DFT results

the reaction Ru(Me-amd)2(CO)2* → Ru(CH3NC(CH3)NCH2)(Me-amd)(CO)2* + H* on Ru(10-15) precovered with 11.8 H per nm² (1.69 nm² cell, Me-amd: N,N'-dimethylacetamidinate) was studied in optB88-vdW//rev-vdW-DF2 (remark: the same calculation in rev-vdW-DF2 missed its lab check on clean surfaces' barriers; it binds differently on the clean surface), where its transition-state energy relative to that on the clean surface, both referenced to the gas phase equals 1.74 eV.
Within PBEsol on HSE06 geometries, Si on Hf's site next to interstitial O in HfZrO4 (Pc) (polar orthorhombic phase, Hf and Zr in alternate (001) planes, charge +1, spin 1/2, about C1 symmetry, nucleus: O with 1 O at 1.31 Å, 1 Hf at 2.28 Å and 1 Zr at 2.31 Å, 1.31 Å from the atom with the most spin) (remark: this charge is never the stable one) is found to have a ¹⁷O isotropic hyperfine coupling constant of -11.9 MHz, an anisotropic ¹⁷O hyperfine coupling constant b (A∥ = a + 2b) of -49.2 MHz, a ¹⁷O quadrupole coupling constant of -14.4 MHz and an integrated spin magnetization in the atom's Voronoi volume of 0.285 electrons.